formula & case & theory & remark & result \\
\hline
trimethylsilylated α-cristobalite SiO2(101), with 2.4 OSiMe3 and 2.4 OH per nm² & reaction O-H* + WF6 → O-WF5* + HF (first ligand exchange), A_cell = 1.63 nm² & transition-state theory on HSE06-D3(BJ)//r2SCAN+rVV10 & r2SCAN+rVV10 missed its lab check on barriers & log10 of the rate constant of crossing the barrier in s⁻¹ (from the adsorbed state, 300 °C) 2.1; log10 of the rate constant of crossing the barrier in s⁻¹ (from the adsorbed state, 400 °C) 3.5 \\
amorphous Si3N4 with 4.3 NH2 and 4.3 NH per nm² & etch step (*N)3Si(NH2) + HF(g) + HF(g) → (*N)3SiF + HF(g) + NH3(g) (HF replacing NH2, with a second HF as the proton's relay), at a site where one Si atom starts bonded to N at 1.73, N at 1.73, N at 1.79, N at 1.79 Å, 1.16 nm² cell & transition-state theory on r2SCAN+rVV10 & this method missed its lab check on barriers; a higher saddle may lie on the way; its edge-sharing tetrahedra may be unusually reactive; one patch of a glass that a learned potential made; one site of one small amorphous model; the saddle covers only a later part of the step; the surface is metastable, as it has a lower form & log10 of the rate constant of crossing the barrier in s⁻¹ (from the adsorbed state, 25 °C) -1.0; log10 of the rate constant of crossing the barrier in s⁻¹ (from the adsorbed state, 250 °C) 4.7; log10 of the rate constant of crossing the barrier in s⁻¹ (from the adsorbed state, 600 °C) 7.7 \\
α-AlF3(11-20) & ligand transfer F* + Hhfac → hfac* + HF, which hands hfac to a top Al atom (originally bonded to 5 F), 1.39 nm² cell & transition-state theory on ωB97M-V//r2SCAN+rVV10 & r2SCAN+rVV10 missed its lab check on barriers & log10 of the rate constant of crossing the barrier in s⁻¹ (from the adsorbed state, 150 °C) -2.0; log10 of the rate constant of crossing the barrier in s⁻¹ (from the adsorbed state, 250 °C) 1.0; log10 of the rate constant of crossing the barrier in s⁻¹ (from the adsorbed state, 350 °C) 3.1 \\
clean tungsten (110) surface & reaction Et* → CH2=CH2* + H* (ligand's decomposition on a metal; following C2H6 → Et* + H), in-plane supercell area 1.13 nm² & transition-state theory on RPBE//r2SCAN+rVV10 & - & log10 of the rate constant of crossing the barrier in s⁻¹ (100 °C) 10.3; log10 of the rate constant of crossing the barrier in s⁻¹ (200 °C) 10.8; log10 of the rate constant of crossing the barrier in s⁻¹ (300 °C) 11.2; log10 of the rate constant of crossing the barrier in s⁻¹ (400 °C) 11.5 \\
bare α-Al2O3(0001) & reaction SiCl3* → SiCl2* + Cl* (further dissociation; following Si2Cl6 → SiCl3* + SiCl3*; the grafted Si is bonded to one O of the surface; SiCl3 = trichlorosilyl), 1.37 nm² cell & transition-state theory on ωB97M-V//r2SCAN+rVV10 & not checked against measurements & log10 of the rate constant of crossing the barrier in s⁻¹ (from the start of the path, 100 °C) 11.5; log10 of the rate constant of crossing the barrier in s⁻¹ (from the start of the path, 200 °C) 11.8; log10 of the rate constant of crossing the barrier in s⁻¹ (from the start of the path, 300 °C) 12.0; log10 of the rate constant of crossing the barrier in s⁻¹ (from the start of the path, 400 °C) 12.1 \\
Ge(111), with one Br on each top Ge atom & etch step (*Ge)2GeBr2 → the surface without it + GeBr2(g) (GeBr2 leaving; once the site has reacted with 1 HBr), 1.25 nm² cell & transition-state theory on HSE06-D3(BJ)//r2SCAN+rVV10 & r2SCAN+rVV10 missed its lab check on barriers; includes the relief of any strain from the step before; includes the strain of a crowded layer & log10 of the rate constant of crossing the barrier in s⁻¹ (25 °C) 3.9; log10 of the rate constant of crossing the barrier in s⁻¹ (250 °C) 8.1; log10 of the rate constant of crossing the barrier in s⁻¹ (600 °C) 10.3 \\
m-HfO2(-111) surface with mixed hydroxylation, 2.3 bridging and 2.3 terminal OH per nm² & reaction O-H* + FeCp2 → O-Fe(C5H5)* + CpH (first ligand exchange), in-plane supercell area 1.31 nm² & transition-state theory on rev-vdW-DF2//r2SCAN+rVV10 & r2SCAN+rVV10 missed its lab check on barriers; a spin crossing wasn't calculated; its electronic state is in doubt; the path was followed in a higher electronic state & log10 of the rate constant of crossing the barrier in s⁻¹ (from the adsorbed state, 100 °C) -17.3; log10 of the rate constant of crossing the barrier in s⁻¹ (from the adsorbed state, 200 °C) -10.8; log10 of the rate constant of crossing the barrier in s⁻¹ (from the adsorbed state, 300 °C) -6.5; log10 of the rate constant of crossing the barrier in s⁻¹ (from the adsorbed state, 400 °C) -3.6 \\
otherwise adsorbate-free GaP(110) & reaction Al(CH3)2* → AlCH3* + CH3* (decomposition of an adsorbed fragment; the group's CH3 moves to a surface Ga atom that is bonded to its site, and its Al atom bonds to a surface P atom that is two bonds from its site) at two bonded surface atoms (Ga-CH3 and P-Al(CH3)2), A_cell = 1.25 nm² & transition-state theory on HSE06-D3(BJ)//r2SCAN+rVV10 & r2SCAN+rVV10 missed its lab check on barriers; the surface rearranged as it relaxed & log10 of the rate constant of crossing the barrier in s⁻¹ (from the start of the path, 400 °C) 9.7; log10 of the rate constant of crossing the barrier in s⁻¹ (from the start of the path, 550 °C) 10.3; log10 of the rate constant of crossing the barrier in s⁻¹ (from the start of the path, 700 °C) 10.6 \\
Si(111), with one OH on each top Si atom & etch step (*Si)3Si(OH) + HF(g) + H2O(g) → (*Si)3SiF + H2O(g) + H2O(g) (HF replacing OH, with H2O as the proton's relay), 1.15 nm² cell & transition-state theory on rev-vdW-DF2//r2SCAN+rVV10 & r2SCAN+rVV10 missed its lab check on barriers; a higher saddle may lie on the way; the products lie above the transition state & log10 of the rate constant of crossing the barrier in s⁻¹ (from the adsorbed state, 25 °C) -2.7; log10 of the rate constant of crossing the barrier in s⁻¹ (from the adsorbed state, 250 °C) 3.9; log10 of the rate constant of crossing the barrier in s⁻¹ (from the adsorbed state, 600 °C) 7.4 \\
(110)-oriented Si with an otherwise H-saturated surface & reaction PH2* + H* → PH* + H2(g) (elimination from an adsorbed fragment; the group's H leaves with the other site's H) at two bonded surface atoms (Ge-PH2 and Ge-H), A_cell = 1.25 nm² & transition-state theory on rev-vdW-DF2//r2SCAN+rVV10 & not checked against measurements; its electronic state is in doubt & log10 of the rate constant of crossing the barrier in s⁻¹ (400 °C) 0.6; log10 of the rate constant of crossing the barrier in s⁻¹ (600 °C) 3.8; log10 of the rate constant of crossing the barrier in s⁻¹ (800 °C) 5.7; log10 of the rate constant of crossing the barrier in s⁻¹ (1000 °C) 7.1 \\
ScF3 (100) facet at its site of sixfold coordination & ligand transfer F* + BCl3 → Cl* + BFCl2, which hands Cl to a top Sc atom (originally bonded to 6 F), 1.62 nm² slab cell & transition-state theory on r2SCAN+rVV10 & this method missed its lab check on barriers; the products lie above the transition state & log10 of the rate constant of crossing the barrier in s⁻¹ (from the adsorbed state, 150 °C) 9.9; log10 of the rate constant of crossing the barrier in s⁻¹ (from the adsorbed state, 250 °C) 10.5; log10 of the rate constant of crossing the barrier in s⁻¹ (from the adsorbed state, 350 °C) 10.9 \\
amorphous InGaZnO4 with 6.9 OH per nm² & reaction O-H* + AlEt3 → O-AlEt2* + C2H6 (first ligand exchange), 1.16 nm² cell & transition-state theory on HSE06-D3(BJ)//r2SCAN+rVV10 & r2SCAN+rVV10 missed its lab check on barriers; one patch of a glass that a learned potential made & log10 of the rate constant of crossing the barrier in s⁻¹ (from the adsorbed state, 100 °C) 7.4; log10 of the rate constant of crossing the barrier in s⁻¹ (from the adsorbed state, 200 °C) 8.5; log10 of the rate constant of crossing the barrier in s⁻¹ (from the adsorbed state, 300 °C) 9.2; log10 of the rate constant of crossing the barrier in s⁻¹ (from the adsorbed state, 400 °C) 9.7 \\